DFT results

| crystal | symmetry | case | method | result |
|---|---|---|---|---|
| ScHf2ZrN4 | P2/m | oxygen replacing nitrogen (next to 3 Hf, 1 Sc and 2 Zr), on 1 of 16 sublattice sites | r2SCAN+D3(BJ)-ATM | density of states within about 0.4 eV of the Fermi level 0.274 states/eV per atom |
| Nb6InS8 | P3 | selenium replacing sulfur (site 4 of 4), 12.5% Se doping | r²SCAN | density of states within about 0.4 eV of the Fermi level 0.294 states/eV per atom |
| BaLaAu2Zn2 | P-3m1 | gallium replacing zinc, 25% Ga doping | GGA-PBEsol | density of states within about 0.4 eV of the Fermi level 0.696 states/eV per atom |
| CaLaPt4In2 | P-6m2 | palladium replacing platinum (next to 3 Ca, 3 In, 1 La and 4 Pt), on 1 of 16 sublattice sites | r²SCAN | density of states within about 0.4 eV of the Fermi level 0.410 states/eV per atom |
| PdAgTl2Cl6 | I4/m | Cd substituting for Tl, 1 in 6 | r²SCAN | density of states within about 0.4 eV of the Fermi level 0.228 states/eV per atom |
| Pd3Sb2S2 | I213 | neutral Sb-on-S antisite, 28-atom cell | MS1 | density of states within about 0.4 eV of the Fermi level 0.325 states/eV per atom |
| Rb3As2 | C2/c | neutral hydrogen interstitial, 30-atom simulation cell | LDA | density of states within about 0.4 eV of the Fermi level 0.729 states/eV per atom |
| Y5Al3C4 | P4/mbm | boron replacing carbon (next to 2 Al), 12.5% B doping | AM05 | density of states within about 0.4 eV of the Fermi level 0.376 states/eV per atom |
| Sr2Rh4Sn3Bi | P-4m2 | - | HSE | density of states within about 0.4 eV of the Fermi level 0.453 states/eV per atom |
| Cr4SbSe8 | R-3m | tellurium replacing selenium (3-fold site), on 1 of 16 sublattice sites | r2SCAN-L | density of states within about 0.4 eV of the Fermi level 0.366 states/eV per atom; spin polarisation near the Fermi level 79.56 %; net spin moment of the cell 22.17 μB; largest spin moment on one atom 3.163 μB |
| Co7Cu | R-3m | - | TM | density of states within about 0.4 eV of the Fermi level 0.937 states/eV per atom; spin polarisation near the Fermi level -68.04 %; largest spin moment on one atom 1.765 μB |
| Au3SnBi2 | Fmmm | - | HSE | density of states within about 0.4 eV of the Fermi level 0.384 states/eV per atom |
| Y2IrPd3Ga4 | P-4m2 | neutral Ga vacancy (site 3 of 3), 30-atom cell | GGA-PBEsol | density of states within about 0.4 eV of the Fermi level 0.543 states/eV per atom |
| CaPt3B | Pm | neutral B interstitial, 30-atom cell | r2SCAN+SOC | density of states within about 0.4 eV of the Fermi level 0.259 states/eV per atom |
| NbMnRu2 | P4/mmm | titanium replacing manganese, on 1 of 8 sublattice sites | r²SCAN | density of states within about 0.4 eV of the Fermi level 0.489 states/eV per atom; spin polarisation near the Fermi level 49.68 %; net spin moment of the cell 28.68 μB; largest spin moment on one atom 3.783 μB |
| ZrCuAl2 | P4/mmm | zinc replacing aluminum, on 1 of 16 sublattice sites | r²SCAN | density of states within about 0.4 eV of the Fermi level 0.401 states/eV per atom |